Na6Cu3Ti2GeO12 (C2/m) by r2SCAN, with HSE06's ε∞ -> highest Γ-point phonon frequency including LO–TO splitting 687 cm-1, static birefringence Δn(0) 3.26
AlMo(BO3)2 (R-3, #148) by r2SCAN+U, with HSE06's ε∞ -> highest Γ-point phonon frequency including LO–TO splitting 1413 cm-1
Gd5Sc3O12 (P21/c) by r2SCAN, with HSE06's ε∞ -> highest Γ-point phonon frequency including LO–TO splitting 685 cm-1
Na5Mn2GaF12 (P-1, #2) by r2SCAN+U, with HSE06's ε∞ -> highest Γ-point phonon frequency including LO–TO splitting 572 cm-1, polar coupling factor 1/ε(∞) − 1/ε(0) 0.395
NiWO4 (P-1) by r2SCAN+U, with HSE06's ε∞ -> highest Γ-point phonon frequency including LO–TO splitting 1029 cm-1, static birefringence Δn(0) 2.14
Ra2BaNiO4 (P4/nmm) by r2SCAN+U, with HSE06's ε∞ -> highest Γ-point phonon frequency including LO–TO splitting 527 cm-1, wavenumber span over which the real part of the dielectric function ε_1 is negative, within 30 to 330 cm⁻¹ 119 cm-1
La3BeTiS7 (P63, #173) by r2SCAN+U, with HSE06's ε∞ -> highest Γ-point phonon frequency including LO–TO splitting 556 cm-1
Ba3SrNiO5 (P4/nmm, #129) by r2SCAN+U, with HSE06's ε∞ -> highest Γ-point phonon frequency including LO–TO splitting 524 cm-1, wavenumber span over which the real part of the dielectric function ε_1 is negative, within 30 to 330 cm⁻¹ 127 cm-1
copper pyrovanadate (P-1, #2) by r2SCAN+U, with HSE06's ε∞ -> highest Γ-point phonon frequency including LO–TO splitting 1009 cm-1, maximum refractive index n over all polarization directions 2.18
TiNbVO6 (P21, #4) by r2SCAN, with HSE06's ε∞ -> highest Γ-point phonon frequency including LO–TO splitting 854 cm-1, maximum refractive index n over all polarization directions 2.50
LiGd3W3SiO16 (P-4, #81) by r2SCAN, with HSE06's ε∞ -> highest Γ-point phonon frequency including LO–TO splitting 943 cm-1
TiVO3 (R3c, #161) by r2SCAN+U, with HSE06's ε∞ -> highest Γ-point phonon frequency including LO–TO splitting 677 cm-1
SrMn(CO3)2 (P-1) by r2SCAN+U, with HSE06's ε∞ -> highest Γ-point phonon frequency including LO–TO splitting 1569 cm-1, polar coupling factor 1/ε(∞) − 1/ε(0) 0.262
Mn4Ti3Ge5O20 (P-1, #2) by r2SCAN+U, with HSE06's ε∞ -> highest Γ-point phonon frequency including LO–TO splitting 905 cm-1, static birefringence Δn(0) 1.83
pyrochlore gadolinium hafnate by r2SCAN, with HSE06's ε∞ -> highest Γ-point phonon frequency including LO–TO splitting 790 cm-1
FeNbO4 (P21212) by r2SCAN+U, with HSE06's ε∞ -> highest Γ-point phonon frequency including LO–TO splitting 825 cm-1